When the reaction H* + H* → H2(g) (recombinative desorption) at neighbouring atoms of two dimers in one row (Si-H and Si-H) on otherwise clean Si(001)-2×1 with one P atom as the first atom's dimer partner (2.36 nm² surface cell) is calculated with r2SCAN+rVV10 (remark: this method missed its lab check on barriers; a bare dimer is flat rather than buckled in some state), the activation barrier is 2.26 eV and the reverse barrier (from the adsorbed products) is 0.12 eV.
When the reaction In(CH3)3(g) → In(CH3)2* + CH3* (dissociative adsorption; In(CH3)2 goes to the N rest atom and CH3 to the Ga adatom) at an adatom and the nearest rest atom (bare Ga and bare N) on clean GaN(000-1)-(2×2) with Ga adatoms (1.05 nm² surface cell) is calculated with r2SCAN+rVV10 (remark: this method missed its lab check on barriers; no saddle was found), the activation barrier (from the start of the path) is 0.00 eV.
When the reaction WF5* + H2 → WHF4* + HF on amorphous SiO2 with 4.1 OH per nm², carrying the product of O-H* + WF6 → O-WF5* + HF (1.45 nm² cell) is calculated with HSE06-D3(BJ)//r2SCAN+rVV10 (remark: not checked against measurements; one patch of a glass that a learned potential made; the reference surface relaxed to a lower form; the slab has a lower form), the activation barrier (from the adsorbed state) is 1.68 eV, the transition-state energy (relative to the separated reactants) is 1.61 eV, the reaction energy (from the separated reactants to the adsorbed products) is 1.07 eV, the reaction energy (from the separated reactants to the separated products) is 1.25 eV, the reaction energy (from the separated reactants to the separated products, with the surface annealed) is 1.16 eV and the desorption energy of the gaseous product is 0.19 eV.
We ran RPBE//r2SCAN+rVV10 on the reaction HfCp(NMe2)3 → Hf(NMe2)3* + C5H5* (HfCp(NMe2)3 = (cyclopentadienyl)tris(dimethylamido)hafnium) on bare W(110) (1.13 nm² cell) (remark: r2SCAN+rVV10 missed its lab check on barriers; a higher saddle may lie on the way; crowded by its periodic images; the adsorbed molecule has a nearly broken bond; the saddle may be that of another motion) and found that its activation barrier (from the adsorbed state) is 1.05 eV.
We ran optB88-vdW//r2SCAN+rVV10 on the reaction HfCp(NMe2)3 → Hf(C5H5)(NMe2)2* + NMe2* (HfCp(NMe2)3 = (cyclopentadienyl)tris(dimethylamido)hafnium) on bare Mo(110) surface (1.12 nm² supercell) (remark: r2SCAN+rVV10 missed its lab check on barriers; crowded by its periodic images) and found that its activation barrier (from the adsorbed state) is 0.63 eV and its transition-state energy (relative to the separated reactants) is -2.26 eV.
We ran rev-vdW-DF2//r2SCAN+rVV10 on the reaction CH3* + H* → CH2* + H2(g) (elimination from an adsorbed fragment; the group's H leaves with the other site's H, and its C atom bonds to that site) at two neighbouring top atoms (Si-CH3 and Si-H) on otherwise hydrogen-covered (0001) face of 4H-SiC (0.98 nm² supercell) (remark: not checked against measurements) and found that its activation barrier is 3.63 eV and its reverse barrier (from the adsorbed products) is 1.22 eV.
When the reaction Mo(PhEt)2 → Mo(PhEt)* + PhEt (Mo(PhEt)2 = bis(ethylbenzene)molybdenum) at a full inhibitor layer of acetylacetone (enol) (bound by Hacac + NH2* → C5H7O2* + NH3; 3.4 per nm²), less one molecule per cell, on NH2/NH-terminated amorphous Si3N4 (4.3 NH2/nm², 4.3 NH/nm²) (1.16 nm² supercell) is calculated with optB88-vdW//r2SCAN+rVV10 (remark: not checked against measurements; crowded by its periodic images; from a constrained structure, not a true saddle; its edge-sharing tetrahedra may be unusually reactive; one patch of a glass that a learned potential made; the slab has a lower form; the true top may be higher), the activation barrier (from the adsorbed state) is 3.36 eV.
When the reaction Ge2H6(g) → GeH3* + GeH3* (dissociative adsorption; GeH3 goes to the Sn atom and GeH3 to the Ge atom) at the two atoms of one dimer (bare Ge and bare Sn) on otherwise H-saturated Ge(001)(2×1) (2.56 nm² surface cell) is calculated with HSE06-D3(BJ)//r2SCAN+rVV10 (remark: r2SCAN+rVV10 missed its lab check on barriers; a lower path may exist), the activation barrier (from the adsorbed state) is 1.23 eV, the transition-state energy (relative to the separated reactants) is 0.49 eV and the overall barrier (largest rise from any state to a later one) is 1.23 eV.
When the reaction C4H12NSi* + H2O → C4H13NOSi + H* at a full inhibitor layer of bis(dimethylamino)dimethylsilane (bound by SiMe2(NMe2)2 + H* → SiC4H12N* + C2H7N; 2.0 per nm²) on amorphous TiO2 surface with an OH density of 4.1 nm⁻² (1.46 nm² supercell) is calculated with HSE06-D3(BJ)//r2SCAN+rVV10 (remark: r2SCAN+rVV10 missed its lab check on layers' densities and losses; one patch of a glass that a learned potential made), the activation barrier (from the adsorbed state) is 1.13 eV, the transition-state energy (relative to the separated reactants) is 0.47 eV, the reaction energy (from the separated reactants to the adsorbed products) is -0.25 eV, the reaction energy (from the separated reactants to the separated products) is 1.27 eV and the desorption energy of the gaseous product is 1.52 eV.
When the reaction H* + H* → H2(g) (recombinative desorption) at neighbouring atoms of two dimers in one row (Ge-H and Ge-H) on otherwise clean Si(001)-2×1, with its top three layers of Ge (2.36 nm² cell) is calculated with rev-vdW-DF2//r2SCAN+rVV10 (remark: r2SCAN+rVV10 missed its lab check on barriers; a state with two lone dangling bonds may have a lower, spin-polarized form), the activation barrier is 1.16 eV and the reverse barrier (from the adsorbed products) is 0.42 eV.
We ran HSE06-D3(BJ)//r2SCAN+rVV10 on the etch step (*Si)GeBr3 + HCl(g) → *SiH + GeBr3Cl(g) (HCl breaking the last Ge-Si back bond) on Si(111), with one H on each top Si atom (1.15 nm² cell) (remark: r2SCAN+rVV10 missed its lab check on barriers) and found that its activation barrier (from the adsorbed state) is 2.64 eV, its transition-state energy (relative to the separated reactants) is 2.37 eV, its reverse barrier (from the adsorbed products) is 2.19 eV and its overall barrier (largest rise from any state to a later one, desorption included) is 2.64 eV.
We ran RPBE//r2SCAN+rVV10 on the reaction SiMe2(nBu)(NMe2) → SiMe2(nBu)* + NMe2* (SiMe2(nBu)(NMe2) = butyl(dimethylamino)dimethylsilane) on bare Cu(111) surface (1.48 nm² supercell) (remark: r2SCAN+rVV10 missed its lab check on barriers) and found that its activation barrier (from the adsorbed state) is 2.09 eV and its transition-state energy (relative to the separated reactants) is 3.06 eV.
When the etch step SOCl2(g) → Cl (on 3 Mo) + SOCl (near the surface, with no covalent bond to it) (SOCl2 breaking its S-Cl bond) on monolayer MoS2, with one top S in 16 missing (1.40 nm² cell) is calculated with rev-vdW-DF2//r2SCAN+rVV10 (remark: not checked against measurements; the path was followed in a higher electronic state), the activation barrier (from the adsorbed state) is 0.12 eV, the transition-state energy (relative to the separated reactants) is -0.28 eV, the reverse barrier is 0.80 eV and the overall barrier (largest rise from any state to a later one) is 0.12 eV.
When the reaction O-H* + GaMe3 → O-GaMe2* + CH4 (first ligand exchange) on hydroxylated (-111) surface of monoclinic ZrO2, bearing 4.5 bridging OH groups per square nanometre (1.33 nm² surface cell) is calculated with ωB97M-V//r2SCAN+rVV10 (remark: r2SCAN+rVV10 missed its lab check on barriers), the activation barrier (from the adsorbed state) is 1.16 eV, the transition-state energy (relative to the separated reactants) is -0.21 eV and the reverse barrier (from the adsorbed products) is 1.04 eV.
We ran HSE06-D3(BJ)//r2SCAN+rVV10 on the reaction N-H* + SiMe3(NMe2) → N-SiMe3* + HNMe2 (first ligand exchange) on AlN(10-10), with one NH2 on each top Al and one H on each top N (0.93 nm² cell) (remark: r2SCAN+rVV10 missed its lab check on barriers) and found that its activation barrier (from the adsorbed state) is 1.88 eV, its transition-state energy (relative to the separated reactants) is 1.24 eV, its reverse barrier (from the adsorbed products) is 2.01 eV and its overall barrier (largest rise from any state to a later one, desorption included) is 1.88 eV.
When the reaction H* + H* → H2(g) (recombinative desorption) at neighbouring atoms of two dimers in one row (Si-H and Si-H) on otherwise clean Si(001)-2×1 with one Sb atom at the nearest like top-layer site not bonded to the site (2.36 nm² surface cell) is calculated with rev-vdW-DF2//r2SCAN+rVV10 (remark: r2SCAN+rVV10 missed its lab check on barriers; a bare dimer is flat rather than buckled in some state), the activation barrier is 2.04 eV and the reverse barrier (from the adsorbed products) is 0.05 eV.
We ran HSE06-D3(BJ)//r2SCAN+rVV10 on the reaction BuPO3H2 → O2P(OH)Bu* + H* (by O-H scission; BuPO3H2 = butylphosphonic acid) on Cu2O(100) with 5.6 bridging OH per nm² (a model of copper's native oxide) (1.43 nm² cell) (remark: r2SCAN+rVV10 missed its lab check on barriers; a lower path may exist) and found that its activation barrier (from the adsorbed state) is 0.71 eV and its transition-state energy (relative to the separated reactants) is -0.98 eV.
We ran rev-vdW-DF2//r2SCAN+rVV10 on the reaction (O)2Hf(NEtMe)2* + H2O → (O)2Hf(NEtMe)(OH)* + HNEtMe (co-reactant's ligand exchange; following O-H* + Hf(NEtMe)4 → O-Hf(NEtMe)3* + HNEtMe and then O-H* + O-Hf(NEtMe)3* → (O)2Hf(NEtMe)2* + HNEtMe; the grafted Hf is bonded to three O of the surface) on hydroxylated m-HfO2(-111) with 2.3 terminal and 2.3 bridging OH groups per nm² (1.31 nm² surface cell) (remark: r2SCAN+rVV10 missed its lab check on barriers) and found that its activation barrier (from the adsorbed state) is 0.70 eV, its transition-state energy (relative to the separated reactants) is -0.49 eV, its reverse barrier (from the adsorbed products) is 0.68 eV and its overall barrier (largest rise from any state to a later one, desorption included) is 1.18 eV.
When the ligand transfer Cl* + H(Me2amd) → Me2amd* + HCl (Me2amd = N,N'-dimethylacetamidinate), which hands Me2amd to a top Mg atom (originally bonded to 5 Cl) on MgCl2(10-14) (1.56 nm² cell) is calculated with HSE06-D3(BJ)//r2SCAN+rVV10 (remark: r2SCAN+rVV10 missed its lab check on barriers; a lower path may exist; the saddle may be that of another motion), the activation barrier (from the adsorbed state) is 2.18 eV, the transition-state energy (relative to the separated reactants) is 0.71 eV and the reverse barrier (from the adsorbed products) is 0.28 eV.
When the reaction PH2C(CH3)3(g) → PHC(CH3)3* + H* (dissociative adsorption) at two bonded surface atoms (bare Ge and bare Ge) on H-covered Ge(110) surface, apart from the reacting sites (1.36 nm² surface cell) is calculated with HSE06-D3(BJ)//r2SCAN+rVV10 with a ωB97M-V cluster correction (remark: r2SCAN+rVV10 missed its lab check on barriers), the activation barrier (from the adsorbed state) is 1.37 eV, the transition-state energy (relative to the separated reactants) is -0.06 eV and the reverse barrier is 1.43 eV.
We ran rev-vdW-DF2//r2SCAN+rVV10 on the reaction AlMe2(OiPr) → AlCH3* + CH3* + C3H7O* (in which further bonds part too; AlMe2(OiPr) = isopropoxodimethylaluminium) on bare Co(0001) surface (0.84 nm² supercell) (remark: r2SCAN+rVV10 missed its lab check on barriers; a higher saddle may lie on the way; a lower path may exist; other bonds change too) and found that its activation barrier (from the adsorbed state) is 0.71 eV, its transition-state energy (relative to the separated reactants) is -0.84 eV and its largest barrier from a minimum on the path itself is 0.89 eV.
We ran r2SCAN+rVV10 on the reaction NH3 → NH2* + H* (dissociative adsorption) on bare Ir(111) (1.02 nm² cell) (remark: this method missed its lab check on barriers) and found that its activation barrier (from the adsorbed state) is 1.44 eV, its transition-state energy (relative to the separated reactants) is 0.04 eV and its reverse barrier is 1.04 eV.
We ran r2SCAN on r2SCAN+rVV10 geometries on the reaction Si-H + HF → Si-F + H2 of one molecule with one Si-H bond in amorphous hydrogenated silicon with 10 at.% hydrogen content (simulated as H12Si108) (at one 1.49 Å bond picked as typical, with the attacked Si bonded to 2 H and 2 Si, and the leaving H to 1 Si) (remark: barely checked against measurements; a learned potential made the glass; probably about 0.2 eV too low, to judge by coupled cluster on molecules) and found that its activation barrier (from the molecule's lowest state beside the bond) is 0.99 eV.
We ran rev-vdW-DF2//r2SCAN+rVV10 on the etch step *ZnF + HF(g) → *ZnF-F + H (on 1 O) (HF splitting its H-F bond) on fluorinated wurtzite ZnO(0001), with 5.6 bridging F per nm² (O–Zn = 1.93/1.93/1.93/1.98 Å for one O of the site before the step, 1.08 nm² supercell) (remark: not checked against measurements; a barrierless path may exist; the polar slab has an unscreened field) and found that its activation barrier (from the adsorbed state) is 1.27 eV, its transition-state energy (relative to the separated reactants) is 0.36 eV and its reverse barrier is 0.50 eV.
When the ligand transfer F* + SiCl2(CH3)2 → Cl* + SiFCl(CH3)2, which hands Cl to a top In atom (originally bonded to 6 F) on InF3(01-12) (1.17 nm² surface cell) is calculated with RPBE//r2SCAN+rVV10 (remark: r2SCAN+rVV10 missed its lab check on barriers), the activation barrier (from the adsorbed state) is 0.26 eV, the transition-state energy (relative to the separated reactants) is 0.62 eV, the reverse barrier (from the adsorbed products) is 0.90 eV and the overall barrier (largest rise from any state to a later one, desorption included) is 0.62 eV.
We ran r2SCAN on r2SCAN+rVV10 geometries on the reaction Si-N + H2S → Si-SH + H-N of one molecule with one Si-N bond in a-SiCN:H with 39 at.% H (modeled as Si36N22C28H54) (3-bond average, typical sites) (remark: barely checked against measurements; the glass is a bond-switching model; probably about 0.2 eV too low, to judge by coupled cluster on molecules; many such bonds gave no path; at some sites the attacked bond doesn't fully break) and found that its activation barrier (from the molecule's lowest state beside the bond) is 1.75 eV.
When the etch step NF3(g) → F (on 1 Si) + NF2 (on 1 Si) (NF3 breaking its N-F bond) on NiSi (bare (010) surface, Pnma, b = shortest axis) (1.13 nm² surface cell) is calculated with RPBE//r2SCAN+rVV10 (remark: not checked against measurements; the surface is metastable, as it has a lower form), the activation barrier (from the adsorbed state) is 0.09 eV, the transition-state energy (relative to the separated reactants) is 0.37 eV, the reverse barrier is 4.00 eV and the overall barrier (largest rise from any state to a later one) is 0.37 eV.
When the etch step *AlCl + *Cl → AlCl2(g) (the Al is an adatom, and takes Cl from the terrace) on Al(111) with 3.6×10¹⁴ cm⁻² Cl adsorbed on the terrace (1.10 nm² surface cell) is calculated with RPBE//r2SCAN+rVV10 (remark: not checked against measurements; another form of the site takes a further ligand with no barrier; other bonds change too; the saddle may be that of another motion), the activation barrier (from the start of the path) is 0.36 eV and the reverse barrier (from the adsorbed products) is 0.49 eV.
We ran rev-vdW-DF2//r2SCAN+rVV10 on the reaction Al (adatom) + Ga (top layer) → Al (top layer) + Ga (adatom) (an adatom's exchange into the top layer) on bare GaSb(110) (1.58 nm² surface cell) (remark: not checked against measurements; its electronic state is in doubt) and found that its activation barrier is 0.57 eV and its reverse barrier (from an intermediate) is 0.95 eV.
We ran rev-vdW-DF2//r2SCAN+rVV10 on the reaction MoF6 → MoF5* + F* (with one of the surface's OH pulled off it and onto the Mo, so that the unit has no bond to the surface) on amorphous MoO3 with 4.1 OH per nm² (a model of molybdenum's native oxide) (1.46 nm² cell) (remark: r2SCAN+rVV10 missed its lab check on barriers; from a constrained structure, not a true saddle; one patch of a glass that a learned potential made) and found that its activation barrier (from the adsorbed state) is 0.23 eV and its transition-state energy (relative to the separated reactants) is 0.07 eV.
We ran HSE06-D3(BJ)//r2SCAN+rVV10 on the reaction O-Sn(NMe2)3* → O-SnH(NMe2)2* + MeN=CH2 (β-hydride elimination; following O-H* + Sn(NMe2)4 → O-Sn(NMe2)3* + HNMe2; the grafted Sn is bonded to one O and one OH of the surface) on hydroxylated rutile SnO2 (110) surface with terminal and bridging OH densities of 4.7 and 4.7 nm⁻² respectively (1.29 nm² surface cell) (remark: not checked against measurements; a lower path may exist; other bonds change too; sensitive to the slab's thickness) and found that its activation barrier (from the start of the path) is 1.97 eV and its reverse barrier (from the adsorbed products) is 1.11 eV.
When the reaction In(CH3)3(g) → In(CH3)2* + CH3* (dissociative adsorption) at the two atoms of one dimer (bare As and bare As) on bare GaAs(001)-β2(2×4) (top-dimer site, 2.55 nm² simulation cell) is calculated with r2SCAN+rVV10 (remark: this method missed its lab check on barriers), the activation barrier (from the adsorbed state) is 1.14 eV, the transition-state energy (relative to the separated reactants) is 0.43 eV, the reverse barrier is 1.98 eV and the overall barrier (largest rise from any state to a later one) is 1.14 eV.